ΔSCF r2SCAN run on singly negative NV centre in zinc-blende SiC subjected to a lattice strain of (−1, −1, −1) percent finished: ZPL energy = 1.071 eV
VASP (mBJ) run on 1.4 µm of Al4AsSb3, doped to 2.2e16 cm⁻³ (remark: an upper limit) finished: base-10 logarithm of the tunnel current density at breakdown = -20 A/cm²